Relaxed structures from a DFT study of interstitial Mg at the threading edge (a-type) dislocation in AlN (P63mc)

They can include metastable forms and reference structures, such as a clean host or a free molecule. Learned potentials proposed many of the starting structures, and made any amorphous part.

The defect in the dipole's cell (Al340MgN340, charge +2), relaxed in r2SCAN:
681
Lattice="26.4386 0 -0.0002 1.6211 26.9622 -0.0001 0 0 9.9566" pbc="T T T"
Al 22.166 0.199 0.001
Al 18.881 0.259 0.006
Al 15.541 0.442 0
Al 21.03 19.078 0.004
Al 18.087 19.376 0.02
Al 15.091 19.544 0.008
Al 27.384 22.044 0.005
Al 16.839 22.157 0.027
Al 13.699 22.288 0.005
Al 25.512 24.556 -0.001
Al 18.675 24.742 0.028
Al 15.415 24.879 0.009
Al 24.15 21.801 0.085
Al 22.137 24.516 0.062
Al 19.77 22.124 0.237
N 8.997 9.065 1.818
N 23.695 13.566 1.844
N 22.234 16.199 1.798
N 25.112 16.369 1.832
N 23.607 18.972 1.812
N 18.887 0.21 1.918
N 22.154 0.155 1.914
N 25.453 0.24 1.904
N 2.343 0.409 1.902
N 15.564 0.394 1.909
N 5.667 0.587 1.903
N 12.248 0.584 1.908
N 8.96 0.67 1.906
N 20.548 2.828 1.902
N 23.781 2.825 1.899
N 0.613 2.919 1.898
N 17.299 2.919 1.904
N 3.93 3.088 1.899
N 13.994 3.1 1.903
N 7.291 3.3 1.902
N 10.641 3.312 1.904
N 18.994 5.529 1.893
N 22.174 5.479 1.89
N 25.361 5.51 1.89
N 2.147 5.628 1.894
N 15.786 5.659 1.898
N 5.44 5.844 1.903
N 12.5 5.883 1.906
N 8.988 6.249 1.931
N 20.66 8.192 1.877
N 23.725 8.174 1.875
N 17.62 8.305 1.88
N 26.781 8.256 1.876
N 3.345 8.441 1.875
N 14.639 8.497 1.878
N 6.227 8.731 1.853
N 11.773 8.779 1.853
N 22.205 10.877 1.862
N 25.193 10.916 1.862
N 19.227 10.973 1.868
N 1.703 11.096 1.868
N 16.295 11.178 1.875
N 4.607 11.353 1.866
N 13.392 11.408 1.869
N 7.499 11.616 1.853
N 10.493 11.634 1.854
N 20.741 13.619 1.851
N 26.616 13.747 1.858
N 17.842 13.866 1.872
N 3.079 14.006 1.869
N 14.925 14.075 1.876
N 6.003 14.229 1.867
N 8.997 14.315 1.866
N 11.994 14.26 1.87
N 19.383 16.544 1.862
N 1.551 16.664 1.871
N 16.46 16.753 1.884
N 4.489 16.87 1.874
N 13.508 16.914 1.882
N 7.485 16.982 1.875
N 10.506 16.996 1.878
N 21.011 19.184 1.858
N 26.378 19.31 1.868
N 18.084 19.416 1.899
N 2.883 19.502 1.882
N 5.914 19.627 1.883
N 15.098 19.563 1.897
N 8.983 19.681 1.885
N 12.055 19.658 1.89
Al 22.515 20.517 1.902
N 27.366 22.029 1.909
N 16.897 22.142 1.926
N 4.168 22.203 1.898
N 7.368 22.308 1.895
N 10.545 22.335 1.898
N 13.716 22.279 1.906
N 25.471 24.511 1.907
N 2.388 24.705 1.904
N 18.752 24.663 1.919
N 15.441 24.845 1.914
N 5.689 24.872 1.901
N 8.948 24.969 1.901
N 12.186 24.96 1.906
N 24.06 21.796 1.975
N 20.057 21.975 1.982
N 22.12 24.433 1.956
Al 23.714 15.316 2.444
Al 22.245 17.908 2.412
Al 25.086 18.125 2.428
Al 18.908 2.036 2.486
Al 22.164 1.98 2.483
Al 25.438 2.051 2.479
Al 2.307 2.207 2.479
Al 15.606 2.205 2.483
Al 5.641 2.392 2.479
Al 12.28 2.397 2.481
Al 8.964 2.487 2.48
Al 20.574 4.636 2.479
Al 23.775 4.631 2.477
Al 0.561 4.718 2.477
Al 17.362 4.728 2.48
Al 3.833 4.878 2.48
Al 14.098 4.899 2.481
Al 7.185 5.09 2.502
Al 10.737 5.113 2.497
Al 19.103 7.33 2.477
Al 22.188 7.278 2.474
Al 25.281 7.308 2.475
Al 1.914 7.421 2.478
Al 16.053 7.457 2.481
Al 4.916 7.612 2.481
Al 13.072 7.651 2.483
Al 7.752 7.923 2.487
Al 10.264 7.954 2.493
Al 20.69 9.982 2.47
Al 23.711 9.962 2.468
Al 26.721 10.047 2.47
Al 17.699 10.102 2.475
Al 3.241 10.238 2.471
Al 14.761 10.299 2.475
Al 6.141 10.509 2.469
Al 11.865 10.551 2.472
Al 9.001 10.764 2.469
Al 22.207 12.649 2.458
Al 25.202 12.69 2.46
Al 19.228 12.755 2.467
Al 1.703 12.885 2.466
Al 16.315 12.977 2.473
Al 4.609 13.14 2.47
Al 13.401 13.193 2.474
Al 7.52 13.365 2.474
Al 10.482 13.383 2.475
Al 20.728 15.378 2.452
Al 26.633 15.523 2.459
Al 17.852 15.659 2.471
Al 3.087 15.794 2.471
Al 14.931 15.863 2.48
Al 6.018 16 2.475
Al 11.984 16.03 2.479
Al 8.998 16.081 2.477
Al 19.473 18.337 2.46
Al 1.481 18.45 2.478
Al 16.536 18.538 2.492
Al 4.439 18.65 2.478
Al 13.543 18.694 2.486
Al 7.463 18.76 2.478
Al 10.51 18.773 2.48
Al 25.844 21.026 2.491
Al 18.434 21.164 2.531
Al 2.621 21.268 2.478
Al 15.25 21.34 2.494
Al 5.803 21.406 2.477
Al 12.106 21.44 2.484
Al 8.962 21.463 2.479
Al 23.846 23.611 2.504
Al 20.37 23.713 2.53
Al 27.224 23.813 2.479
Al 17.025 23.933 2.492
Al 4.088 23.988 2.479
Al 7.341 24.097 2.48
Al 10.559 24.126 2.482
Al 13.773 24.07 2.488
Al 22.135 26.293 2.503
Al 25.449 26.338 2.48
Al 2.344 26.501 2.481
Al 18.802 26.477 2.488
Al 5.663 26.668 2.479
Al 15.479 26.65 2.486
Al 8.947 26.77 2.48
Al 12.202 26.764 2.482
N 22.227 17.828 4.246
N 7.721 7.834 4.341
N 10.294 7.853 4.342
N 9.004 10.733 4.326
N 22.203 12.636 4.343
N 25.215 12.674 4.344
N 7.531 13.347 4.349
N 20.705 15.347 4.331
N 23.725 15.291 4.32
N 26.652 15.501 4.342
N 25.107 18.088 4.29
N 19.457 18.308 4.343
N 18.907 2.04 4.397
N 22.162 1.984 4.395
N 25.436 2.069 4.388
N 2.305 2.232 4.388
N 15.609 2.221 4.393
N 5.645 2.417 4.393
N 12.282 2.416 4.396
N 8.967 2.507 4.395
N 20.575 4.639 4.382
N 23.772 4.638 4.38
N 0.556 4.732 4.38
N 17.368 4.733 4.385
N 3.828 4.898 4.385
N 14.107 4.913 4.388
N 7.205 5.124 4.393
N 10.733 5.136 4.394
N 19.109 7.323 4.369
N 22.187 7.275 4.367
N 25.275 7.306 4.366
N 1.9 7.413 4.365
N 16.07 7.442 4.369
N 4.887 7.588 4.36
N 13.107 7.621 4.362
N 20.686 9.972 4.358
N 23.712 9.954 4.355
N 26.727 10.034 4.356
N 17.692 10.083 4.362
N 3.248 10.218 4.359
N 14.758 10.277 4.364
N 6.147 10.48 4.351
N 11.864 10.521 4.352
N 19.211 12.733 4.352
N 1.722 12.865 4.354
N 16.302 12.956 4.364
N 4.626 13.12 4.357
N 13.391 13.173 4.362
N 10.477 13.364 4.351
N 17.839 15.64 4.362
N 3.098 15.778 4.36
N 14.925 15.85 4.371
N 6.026 15.988 4.36
N 11.98 16.019 4.365
N 9 16.072 4.361
N 1.469 18.44 4.368
N 16.551 18.535 4.388
N 4.432 18.646 4.371
N 13.552 18.692 4.381
N 7.462 18.759 4.372
N 10.513 18.773 4.375
N 25.788 21.043 4.421
N 2.592 21.28 4.395
N 5.792 21.417 4.386
N 12.119 21.449 4.39
N 15.278 21.35 4.405
N 8.963 21.472 4.384
N 23.831 23.629 4.427
N 27.206 23.833 4.395
N 4.079 24.01 4.392
N 17.042 23.951 4.408
N 7.34 24.115 4.389
N 10.564 24.141 4.391
N 13.785 24.085 4.398
N 22.132 26.287 4.421
N 25.447 26.351 4.397
N 2.339 26.525 4.393
N 18.801 26.491 4.399
N 5.663 26.693 4.392
N 15.485 26.667 4.4
N 8.951 26.79 4.392
N 12.207 26.782 4.395
N 18.466 21.179 4.451
N 20.372 23.751 4.45
N 22.529 20.546 4.679
Al 23.585 18.85 4.841
Al 5.431 5.857 4.939
Al 12.511 5.895 4.938
Al 8.989 6.311 4.861
Al 9 9.006 4.939
Al 23.705 13.538 4.948
Al 22.231 16.146 4.938
Al 25.128 16.325 4.942
Al 21.042 19.039 4.888
Al 24.036 21.802 4.9
Al 18.88 0.249 4.978
Al 22.167 0.191 4.975
Al 25.471 0.283 4.968
Al 2.354 0.446 4.968
Al 15.544 0.439 4.973
Al 5.672 0.616 4.967
Al 12.236 0.614 4.971
Al 8.957 0.694 4.967
Al 20.549 2.856 4.969
Al 23.789 2.855 4.966
Al 0.621 2.953 4.963
Al 17.294 2.951 4.968
Al 3.933 3.12 4.962
Al 13.987 3.134 4.964
Al 7.292 3.332 4.956
Al 10.636 3.342 4.957
Al 18.998 5.544 4.961
Al 22.177 5.494 4.961
Al 25.362 5.527 4.959
Al 2.142 5.645 4.955
Al 15.794 5.673 4.957
Al 20.661 8.19 4.96
Al 23.726 8.174 4.958
Al 17.622 8.297 4.962
Al 26.781 8.252 4.959
Al 3.342 8.428 4.96
Al 14.644 8.48 4.963
Al 6.232 8.698 4.953
Al 11.768 8.741 4.954
Al 22.204 10.862 4.956
Al 25.203 10.9 4.956
Al 19.217 10.953 4.96
Al 1.718 11.075 4.957
Al 16.283 11.154 4.962
Al 4.623 11.328 4.957
Al 13.379 11.381 4.962
Al 7.513 11.586 4.957
Al 10.483 11.604 4.959
Al 20.729 13.586 4.952
Al 26.636 13.718 4.952
Al 17.824 13.832 4.959
Al 3.101 13.978 4.957
Al 14.908 14.047 4.965
Al 6.021 14.205 4.961
Al 11.979 14.236 4.965
Al 8.999 14.296 4.961
Al 19.371 16.489 4.953
Al 1.568 16.632 4.958
Al 16.448 16.722 4.973
Al 4.502 16.85 4.966
Al 13.497 16.893 4.973
Al 7.49 16.969 4.967
Al 10.502 16.982 4.969
Al 26.351 19.262 4.974
Al 18.1 19.372 5.003
Al 2.876 19.486 4.975
Al 15.098 19.546 4.987
Al 5.912 19.621 4.972
Al 8.982 19.677 4.972
Al 12.052 19.651 4.977
Al 27.367 22.044 4.981
Al 4.169 22.217 4.974
Al 16.88 22.162 5.005
Al 7.368 22.32 4.972
Al 10.543 22.344 4.974
Al 13.71 22.288 4.982
Al 22.131 24.475 4.987
Al 25.514 24.558 4.962
Al 2.403 24.738 4.972
Al 18.697 24.722 4.974
Al 5.696 24.898 4.971
Al 15.421 24.874 4.981
Al 8.948 24.989 4.971
Al 12.178 24.98 4.975
Al 19.988 22.061 5.107
Al 22.574 20.373 6.586
N 23.633 18.893 6.713
N 6.227 8.731 6.832
N 11.774 8.78 6.831
N 8.997 9.065 6.796
N 22.205 10.875 6.841
N 25.194 10.914 6.841
N 19.226 10.973 6.847
N 1.704 11.095 6.846
N 4.607 11.353 6.845
N 13.393 11.409 6.848
N 7.499 11.616 6.832
N 10.494 11.635 6.832
N 20.741 13.617 6.83
N 23.696 13.562 6.822
N 26.618 13.742 6.837
N 3.079 14.005 6.847
N 6.003 14.229 6.845
N 8.997 14.315 6.845
N 11.994 14.26 6.849
N 22.234 16.197 6.794
N 25.121 16.356 6.817
N 19.388 16.549 6.845
N 1.552 16.662 6.848
N 21.033 19.177 6.765
N 22.157 0.147 6.892
N 18.883 0.202 6.897
N 25.457 0.243 6.883
N 2.344 0.409 6.88
N 15.554 0.405 6.887
N 5.667 0.587 6.881
N 12.245 0.586 6.886
N 8.959 0.67 6.884
N 20.548 2.825 6.88
N 23.782 2.823 6.877
N 0.614 2.92 6.876
N 17.298 2.918 6.882
N 3.93 3.088 6.877
N 13.991 3.104 6.881
N 7.291 3.3 6.881
N 10.64 3.313 6.883
N 18.995 5.528 6.871
N 22.174 5.478 6.868
N 25.361 5.509 6.868
N 2.147 5.628 6.872
N 15.786 5.658 6.877
N 5.44 5.844 6.881
N 12.499 5.884 6.884
N 8.987 6.249 6.909
N 20.66 8.192 6.856
N 23.724 8.173 6.854
N 17.62 8.305 6.859
N 26.781 8.255 6.854
N 3.346 8.441 6.853
N 14.639 8.498 6.856
N 16.295 11.179 6.854
N 17.843 13.868 6.851
N 14.926 14.077 6.854
N 16.464 16.756 6.861
N 4.49 16.871 6.853
N 13.51 16.915 6.86
N 7.486 16.983 6.853
N 10.507 16.996 6.856
N 26.372 19.303 6.854
N 18.103 19.421 6.881
N 2.882 19.502 6.861
N 5.914 19.627 6.862
N 15.106 19.564 6.876
N 8.984 19.681 6.864
N 12.058 19.658 6.868
N 23.911 21.79 6.902
N 20.176 22.002 6.945
N 27.348 22.028 6.887
N 4.164 22.203 6.876
N 16.916 22.151 6.903
N 7.367 22.308 6.873
N 10.547 22.335 6.876
N 13.721 22.28 6.883
N 22.112 24.414 6.924
N 25.503 24.521 6.884
N 2.391 24.703 6.883
N 18.696 24.697 6.889
N 15.433 24.848 6.891
N 5.689 24.872 6.879
N 8.948 24.968 6.88
N 12.184 24.961 6.884
Al 20.689 9.982 7.449
Al 23.711 9.961 7.446
Al 26.722 10.047 7.449
Al 6.141 10.509 7.448
Al 9.001 10.764 7.447
Al 22.207 12.648 7.438
Al 25.203 12.688 7.44
Al 19.228 12.755 7.447
Al 1.705 12.883 7.445
Al 4.61 13.14 7.448
Al 23.717 15.311 7.424
Al 20.727 15.376 7.433
Al 26.64 15.516 7.439
Al 17.854 15.663 7.45
Al 3.088 15.794 7.449
Al 22.254 17.912 7.402
Al 25.09 18.109 7.42
Al 19.498 18.348 7.433
Al 23.903 23.655 7.393
Al 20.274 23.829 7.393
Al 18.908 2.035 7.461
Al 22.165 1.978 7.46
Al 25.439 2.053 7.457
Al 2.307 2.207 7.457
Al 15.602 2.211 7.46
Al 5.641 2.392 7.457
Al 12.278 2.399 7.459
Al 8.964 2.488 7.458
Al 20.574 4.635 7.457
Al 23.775 4.63 7.455
Al 0.561 4.718 7.455
Al 17.362 4.727 7.458
Al 3.833 4.878 7.458
Al 14.097 4.901 7.459
Al 7.184 5.09 7.481
Al 10.736 5.114 7.475
Al 19.103 7.33 7.456
Al 22.188 7.277 7.453
Al 25.28 7.307 7.453
Al 1.914 7.421 7.456
Al 16.053 7.457 7.459
Al 4.917 7.612 7.46
Al 13.072 7.652 7.461
Al 7.752 7.922 7.466
Al 10.264 7.955 7.471
Al 17.699 10.101 7.453
Al 3.241 10.237 7.45
Al 14.761 10.299 7.453
Al 11.866 10.552 7.45
Al 16.316 12.978 7.451
Al 13.402 13.194 7.453
Al 7.521 13.366 7.452
Al 10.482 13.383 7.453
Al 14.933 15.865 7.457
Al 6.018 16 7.454
Al 11.985 16.03 7.457
Al 8.999 16.082 7.455
Al 1.483 18.447 7.454
Al 16.547 18.541 7.47
Al 4.439 18.651 7.456
Al 13.547 18.695 7.463
Al 7.464 18.76 7.456
Al 10.512 18.773 7.458
Al 25.826 21.016 7.452
Al 18.463 21.179 7.472
Al 2.617 21.266 7.453
Al 15.258 21.341 7.465
Al 5.802 21.405 7.455
Al 12.109 21.44 7.461
Al 8.962 21.463 7.457
Al 27.236 23.812 7.461
Al 17.006 23.941 7.471
Al 4.09 23.987 7.458
Al 7.341 24.097 7.458
Al 10.558 24.126 7.461
Al 13.77 24.071 7.465
Al 22.137 26.29 7.472
Al 25.458 26.346 7.458
Al 2.346 26.501 7.458
Al 18.783 26.5 7.461
Al 5.664 26.668 7.457
Al 15.474 26.654 7.463
Al 8.947 26.77 7.458
Al 12.201 26.765 7.46
Mg 21.931 22.15 8.427
N 22.229 17.903 9.25
N 19.109 7.324 9.347
N 22.187 7.276 9.346
N 25.275 7.307 9.344
N 1.899 7.414 9.343
N 16.07 7.443 9.347
N 4.886 7.588 9.338
N 13.107 7.621 9.34
N 7.72 7.834 9.319
N 10.294 7.853 9.32
N 20.686 9.974 9.336
N 23.712 9.957 9.334
N 26.726 10.037 9.335
N 17.694 10.086 9.341
N 3.247 10.219 9.337
N 14.759 10.277 9.342
N 6.147 10.48 9.329
N 11.864 10.521 9.33
N 9.004 10.733 9.304
N 22.203 12.643 9.322
N 19.214 12.741 9.331
N 25.211 12.681 9.323
N 1.718 12.869 9.333
N 16.303 12.958 9.342
N 4.625 13.12 9.335
N 13.391 13.173 9.34
N 7.53 13.346 9.327
N 10.477 13.364 9.329
N 23.719 15.307 9.296
N 20.71 15.366 9.308
N 26.644 15.513 9.323
N 17.842 15.646 9.34
N 3.096 15.778 9.339
N 14.925 15.849 9.348
N 6.025 15.988 9.339
N 11.979 16.018 9.343
N 9 16.072 9.339
N 25.064 18.127 9.291
N 19.472 18.338 9.326
N 1.466 18.437 9.343
N 4.43 18.645 9.349
N 7.461 18.758 9.35
N 20.456 23.646 9.348
N 23.757 23.554 9.346
N 18.907 2.042 9.373
N 22.162 1.985 9.371
N 25.433 2.066 9.367
N 2.305 2.232 9.366
N 15.61 2.221 9.371
N 5.645 2.417 9.371
N 12.282 2.416 9.374
N 8.967 2.507 9.373
N 20.575 4.64 9.36
N 23.772 4.639 9.358
N 0.555 4.732 9.359
N 17.368 4.734 9.362
N 3.827 4.898 9.363
N 14.107 4.913 9.366
N 7.205 5.124 9.372
N 10.733 5.136 9.373
N 16.546 18.533 9.364
N 13.549 18.69 9.358
N 10.512 18.772 9.352
N 25.801 21.048 9.383
N 18.411 21.183 9.39
N 2.596 21.279 9.369
N 15.257 21.348 9.376
N 5.793 21.417 9.363
N 12.113 21.448 9.367
N 8.962 21.472 9.362
N 27.201 23.832 9.377
N 4.078 24.009 9.37
N 17.043 23.95 9.393
N 7.34 24.115 9.368
N 10.564 24.141 9.369
N 13.784 24.085 9.377
N 22.129 26.291 9.393
N 25.436 26.341 9.374
N 2.338 26.525 9.37
N 18.809 26.486 9.376
N 5.663 26.693 9.37
N 15.486 26.668 9.378
N 8.951 26.79 9.371
N 12.206 26.782 9.373
Al 8.989 6.311 9.839
N 22.505 20.663 9.798
Al 25.471 0.28 9.949
Al 2.353 0.446 9.947
Al 5.672 0.616 9.945
Al 12.235 0.616 9.95
Al 8.956 0.694 9.945
Al 20.549 2.858 9.948
Al 23.789 2.857 9.945
Al 0.62 2.952 9.942
Al 17.294 2.954 9.947
Al 3.933 3.12 9.94
Al 13.987 3.134 9.943
Al 7.291 3.333 9.934
Al 10.636 3.342 9.936
Al 18.998 5.545 9.94
Al 22.177 5.496 9.94
Al 25.362 5.528 9.937
Al 2.141 5.645 9.933
Al 15.794 5.674 9.935
Al 5.431 5.857 9.918
Al 12.511 5.895 9.917
Al 20.661 8.192 9.938
Al 23.726 8.176 9.937
Al 17.622 8.298 9.94
Al 26.781 8.254 9.937
Al 3.342 8.429 9.938
Al 14.644 8.481 9.941
Al 6.231 8.698 9.931
Al 11.768 8.74 9.932
Al 9 9.006 9.918
Al 22.204 10.867 9.934
Al 25.201 10.905 9.934
Al 19.218 10.957 9.938
Al 1.716 11.078 9.936
Al 16.284 11.155 9.94
Al 4.622 11.328 9.936
Al 13.379 11.381 9.94
Al 7.513 11.585 9.936
Al 10.483 11.604 9.937
Al 20.732 13.599 9.93
Al 23.701 13.55 9.926
Al 26.633 13.725 9.931
Al 17.825 13.836 9.937
Al 3.1 13.978 9.936
Al 14.907 14.047 9.944
Al 6.02 14.205 9.939
Al 11.979 14.236 9.943
Al 8.998 14.296 9.94
Al 22.232 16.183 9.903
Al 25.118 16.345 9.917
Al 19.372 16.502 9.929
Al 1.567 16.632 9.939
Al 4.502 16.849 9.944
Al 7.489 16.968 9.945
Al 10.501 16.982 9.947
Al 23.565 18.937 9.907
Al 26.356 19.265 9.949
Al 8.948 24.989 9.95
Al 16.446 16.722 9.952
Al 13.495 16.892 9.951
Al 2.875 19.484 9.954
Al 5.912 19.621 9.95
Al 8.981 19.677 9.95
Al 12.05 19.65 9.955
Al 4.172 22.217 9.953
Al 7.368 22.32 9.95
Al 10.54 22.344 9.953
Al 2.404 24.74 9.954
Al 5.696 24.898 9.95
Al 12.176 24.981 9.954
